First-principles data

## Sc5Pt4Si (P4/mmm)
PET-OMat-S (machine-learned potential) results
mean atomic volume: 18.1 Å3/atom